Simulation summary

Compound, Case, Method, Remark, Result
a-In–Ga–Zn–O with cation ratio In:Ga:Zn = 3:1:1, "O atom (bonded to 3 In and 1 Zn; 1.63 Å from the defect) at interstitial H (charge +1; as a hydroxyl; nearest metals In at 2.4 Å, In at 2.8 Å, Zn at 2.8 Å, In at 2.8 Å and In at 2.9 Å)", LAK on r2SCAN geometries, "such values missed their lab check; a learned potential made the glass; the sign means little, as η is near 1", quadrupole coupling C_Q of ¹⁷O -2.91 MHz
gas-phase dissociative ionization e⁻ + BCl(OEt) → BCl + OEt⁺ (rearranged) + 2 e⁻, -, B2GP-PLYP-D3(BJ)//ωB97X-D3(BJ), not checked against measurements, thermochemical threshold energy at 0 K 10.54 eV
formation of [VO(C2HO4)(OH)(H2O)2]⁺ from [VO2(H2O)4]⁺ and C2H2O4 in water with loss of 2 H2O, "ligand, in any protonation state: oxalate", r2SCAN-D4/SMD//B3LYP-D4 with 12 explicit outer waters, "not checked against measurements, and ωB97M-V/SMD's mean absolute error on binding constants is 1.8 log units; a species often fell apart among outer waters", log10 of the equilibrium constant at 25 °C 0.1
isolated Cr atom on a suspended pristine 1H-NbS2 monolayer, -, rev-vdW-DF2, not checked against measurements; assumes that the spin changes freely, barrier to pass through the sheet from where it lands 2.71 eV